Calculations on BiAuO₂ [P2₁/m] with r²SCAN yield a formation energy of -0.82 eV per atom.
With r2SCAN+U+rVV10, we obtain for Tl₂SnVBr₆ [P2₁/c] a thallium electric field gradient (Vzz) of -3.99 ×10²¹ V/m², an asymmetry parameter of the electric field gradient at Tl of 0.07, a tin electric field gradient (Vzz) of -1.32 ×10²¹ V/m², an asymmetry parameter of the electric field gradient at Sn of 0.69, a vanadium electric field gradient (Vzz) of 0.175 ×10²¹ V/m² and an asymmetry parameter of the electric field gradient at V of 0.83.
With r2SCAN+rVV10, we obtain for Cs₂Se₂ [Pbam] a Se–Se nearest-neighbor distance of 2.41 Å and a Cs–Se nearest-neighbor distance of 3.58 Å.
With r2SCAN+U shifted to the HSE06 gap, we obtain for TlMnMoF6 [P-31c] a lowest photon energy with direct absorption coefficient α_dir ≥ 1 μm⁻¹ of 4.37 eV, a theoretical optical absorption onset relative to Eg of 0.34 eV, a lowest photon energy with direct absorption coefficient α_dir ≥ 10 μm⁻¹ of 6.15 eV, a direct-transition absorption coefficient α(589 nm) of 0.00 per μm and an ideal solar cell efficiency η (thickness L = 0.5 μm, direct absorption) of 0.0 %.
Calculations on RbHPo [Amm2] with r2SCAN+rVV10 yield a CIE L* of 70, an a* coordinate in CIELAB color space of -1, a colour coordinate b* of 2 and a metric chroma C*ab of 2.
Calculations on Hf₂RuAu₆ [C2/m] with r²SCAN yield an absorptive part ε2 of the interband dielectric function averaged from 800 to 2500 nm of 29.
With r2SCAN+rVV10, we obtain for C₆H₄BCl₃N₂Se [C2/m] a formation energy of -0.23 eV per atom.
With r2SCAN+U+rVV10, we obtain for RbMnPuCl6 [P-31c] a magnetization M of 0.00 μ_B/atom.
With r2SCAN+rVV10, we obtain for CsCeCl5 [C2/c] an n-type DOS effective mass of 46 m0, a NC (300 K) of 7.8e+21 cm^-3, a splitting between the lowest and second-lowest conduction bands of 0.00 eV, a hole eff. mass of 5.1 m0, a hole DOS effective mass of 6.5 m0 and an effective valence band density of states (300 K) of 4.1e+20 cm^-3.
Calculations on Sc8Ge3PTe4 [R-3m] with r²SCAN yield a bulk elastic modulus of 75 GPa.
Calculations on AgInS₂ [R3̄m] with r²SCAN yield a sulfur electric field gradient (Vzz) of -0.61 ×10²¹ V/m², an asymmetry parameter of the electric field gradient at S of 0.00, an absolute value of the nuclear quadrupole coupling constant of sulfur of 1.03 MHz and a highest S NQR frequency of 0.514 MHz.
Calculations on Am₂Ti₂O₅S₂ [I4/mmm] with HSE06 yield a theoretical direct gap Eg^dir of 0.79 eV.
With r²SCAN, we obtain for Rh₃Zn₂Al [Cmmm] a mean Bader atomic volume of rhodium of 17.8 Å^3, a mean Bader atomic volume of zinc of 10.4 Å^3 and a mean Bader atomic volume of aluminum of 5.1 Å^3.
Calculations on Na₄CuTeO₆ [C2/c] with HSE06 yield a theoretical band gap Eg of 3.72 eV.
Calculations on Li₃BN₂ [P4₂/mnm] with r²SCAN yield a mean Bader atomic volume of lithium of 3.2 Å^3, a mean Bader atomic volume of boron of 3.1 Å^3 and a mean Bader atomic volume of nitrogen of 21.4 Å^3.
With r2SCAN+rVV10, we obtain for NiTiTe₂ [Pmna] an optical dielectric constant (real part, 633 nm) of 7.6 and an imaginary dielectric function ε2(633 nm) of 15.